DFT results

formula & symmetry & case & method & electron affinity (EA) [eV] \\
\hline
(110)-oriented Ti$_{2}$GeO$_{6}$ surface & C2/c & 7.7 Å thick film & SG4 & 4.2 \\